DFT results

According to EAM (force field), FePtPdNi intermetallic (P2/m) has a shear modulus (Hill average) of 53.90 GPa, a Young's modulus (Hill average) of 147.9 GPa, a Poisson's ratio (Hill average) of 0.372, a longitudinal speed of sound in a polycrystal of 4.433 km/s, a transverse speed of sound in a polycrystal of 2.000 km/s and an elastic Debye temperature of 286.9 K.